Computed values

| Formula | Case | Functional | Remark | Result |
|---|---|---|---|---|
| amorphous Ga-Zn oxide (Ga:Zn = 5:1) | O atom (bonded to 2 Ga and 1 Zn; 3.03 Å from the defect) at interstitial H (charge +1; as a hydroxyl; nearest metals Ga at 2.4 Å, Zn at 2.5 Å, Zn at 2.5 Å, Ga at 2.6 Å and Ga at 2.8 Å) | LAK on r2SCAN geometries | such values missed their lab check; a learned potential made the glass | C_Q (e²qQ/h) of ¹⁷O 5.38 MHz |
| amorphous In-Ga-Zn oxide (In:Ga:Zn = 1:3:6) | O atom (bonded to 1 Ga and 2 Zn; 3.03 Å from the defect) at an O vacancy with one H 4.2 Å away (charge -1; as H on metal; the missing O was bonded to 1 Ga and 3 Zn; the metals nearest to the vacant site are Zn at 1.4 Å, Zn at 1.4 Å, Zn at 1.6 Å, Zn at 3.4 Å and Zn at 3.4 Å) | DFT (r2SCAN) | such values missed their lab check; a learned potential made the glass; metals trap two of the electrons, and in HSE06 such forms are almost never as stable as charge +1 | C_Q (e²qQ/h) of ¹⁷O 5.33 MHz; asymmetry parameter η of the electric field gradient tensor 0.26 |